Simulation summary

crystal & space group & expt. & method & remark & enthalpy of formation [eV atom⁻¹] \\
\hline
HfZrGe$_2$S$_8$ & Immm & - & MACE-MPA-0 (machine-learned potential) & - & -0.70 \\
PbCr$_3$ & Pm$\bar{3}$n & - & PBE & doubtful: it includes the strain energy of another functional's geometry & 0.65 \\
NbMoSe2Te2 & P-6m2 & - & MACE-MPA-0 (machine-learned potential) & doubtful: it includes the strain energy of another functional's geometry & -0.59 \\
SnSi4C2Ge3 & Cm & - & PET-OMat-S (machine-learned potential) & - & 0.27 \\
PbTiO3 & R3m & PbTiO3 (distorted CaTiO3 type, P4mm): formation enthalpy -286.5 kcal/mol (298 K) & LDA & - & -2.58 \\
Al$_3$PAs$_2$ & P3m1 & - & PBE & - & -0.53 \\
CuScF2Cl2 & P4mm & - & LDA & - & -2.49 \\
GaAuSe$_2$ & P$\bar{3}$m1 & - & r2SCAN & - & -0.12 \\
ZnSnSe$_2$ & I4/mcm & - & PBEsol & - & -0.10 \\
Zn$_2$MgTe$_3$ & P6$_3$mc & - & PBEsol & - & -0.52 \\
Al$_3$InC$_3$ & P$\bar{6}$m2 & - & PBE+D3+SOC & doubtful: it includes the strain energy of another functional's geometry & 0.28 \\
zinc-blende MoN & - & MoN (phase not stated): formation enthalpy -17 kcal/mol, or -0.369 eV/atom & LDA & - & -0.42 \\
Al$_2$YSc$_2$N$_5$ & R$\bar{3}$m & - & PBEsol & - & -1.63 \\
HfZr4CN4 & Imm2 & - & PET-OMAD-S (machine-learned potential) & - & -1.79 \\
Al$_2$Ga$_2$N$_3$Sb & Pm & - & PET-OMat-S (machine-learned potential) & - & -0.30 \\
AlB3N4 & Imm2 & - & optB88-vdW & - & -1.04 \\
K$_3$PS$_2$Se$_2$ & Fmm2 & - & PET-OMAD-S (machine-learned potential) & - & -0.93 \\
Ni$_2$PtGeSi$_2$ & Pm & - & PBEsol & - & -0.46 \\
HfCrCN & Cm & - & PBE & doubtful: it includes the strain energy of another functional's geometry & -0.86 \\
AgLi$_3$B$_4$C$_4$ & P2/m & - & PBE & - & -0.19 \\
Sn$_2$NiCu$_3$Ag$_2$ & R3m & - & AM05 & doubtful: it includes the strain energy of another functional's geometry & 0.10 \\
HfTiN2 & C2 & - & PBEsol & - & -1.87 \\
MgLi & R-3m & - & PBEsol & - & -0.03 \\
ordered Hf$_{0.75}$Zr$_{0.25}$N & C2/c & - & LAK & doubtful: it includes the strain energy of another functional's geometry & -1.80 \\